An In atom (with a share of the trapped electrons; neighbours O at 2.10, 2.17 and 2.22 Å; nearest metal Ga at 2.57 Å; 5.11 Å from the defect) at an O vacancy holding one H (charge -1; as H on metal; the missing O was bonded to 1 In, 1 Ga and 2 Zn; nearest metals Zn at 1.9 Å, Zn at 2.1 Å, In at 2.7 Å, Ga at 2.7 Å and Zn at 3.1 Å) in amorphous InGaZnO4 was studied in LAK ΔSCF on r²SCAN geometries (remark: not checked against measurements; a learned potential made the glass; metals trap two of the electrons, and in HSE06 such forms are almost never as stable as charge +1; without the cell's charged background, about 0.2 eV higher per unit of positive charge), where its core-level In 3d binding-energy shift (relative to its element's mean in the defect-free film) equals -0.51 eV.